According to PBEsol+D3(BJ), Ga3AlP2Sb2 [P3m1] (remark: doubtful: it includes the strain energy of another functional's geometry) has an E_form of -0.16 eV per atom.
According to rVV10, TlGaSSe [C2/m] has an E_form of -0.33 eV per atom.
According to DFT (LDA), MgTa2O6 [Imm2] (remark: doubtful: it includes the strain energy of another functional's geometry) has an E_form of -3.18 eV per atom.
At the DFT-r2SCAN level, monoclinic SnPb3Te4 [C2/m] shows an E_form of -0.45 eV per atom.
According to OFR2, hexagonal NiLaAs [P6_3/mmc] has an E_form of -1.16 eV per atom.
According to SCAN+rVV10, trigonal Al2Ga2AsN3 [P3m1] (remark: doubtful: it includes the strain energy of another functional's geometry) has an E_form of -0.88 eV per atom.
According to DFT-r2SCAN, tetragonal InAgTe2 [P-4m2] has an E_form of -0.36 eV per atom. As measured, InAgTe2 (I-42d) has a formation enthalpy of -123 kJ/mol.
According to DFT-PBEsol, orthorhombic In3NPAs [Imm2] has an E_form of 0.00 eV per atom.
According to DFT-r2SCAN, trigonal Li2SrS2 [P-3m1] (remark: doubtful: it includes the strain energy of another functional's geometry) has an E_form of -1.88 eV per atom.
According to N12, monoclinic Ti3TaC2 [Pm] has an E_form of -0.65 eV per atom.
At the DFT (LDA) level, La4AsPBr4 [C2/m] (remark: doubtful: it includes the strain energy of another functional's geometry) shows an E_form of -1.98 eV per atom.
According to DFT-r2SCAN, hexagonal SnInAg6 [P-6m2] has an E_form of -0.01 eV per atom.